{"compound": "V5MgO10", "space_group": "No. 1", "method": "r²SCAN+U", "net spin moment [μ_B/atom]": 0.44}
{"compound": "AgRuS2O8", "space_group": "No. 12", "method": "r²SCAN", "net spin moment [μ_B/atom]": 0.00}
{"compound": "EuIrP", "space_group": "P213", "method": "r²SCAN", "net spin moment [μ_B/atom]": 2.28}
{"compound": "InNi4U", "space_group": "No. 216", "method": "r²SCAN", "net spin moment [μ_B/atom]": 0.00}
{"compound": "Y6C2N", "space_group": "No. 12", "method": "r²SCAN+rVV10", "net spin moment [μ_B/atom]": 0.11}
{"compound": "Sr2IrO5", "space_group": "Pnma", "method": "r²SCAN", "net spin moment [μ_B/atom]": 0.00}
{"compound": "HfMnSr2O6", "space_group": "No. 87", "method": "r²SCAN+U", "net spin moment [μ_B/atom]": 0.00}
{"compound": "Mn4Cu3SrO12", "space_group": "No. 204", "method": "r²SCAN+U", "net spin moment [μ_B/atom]": 0.45}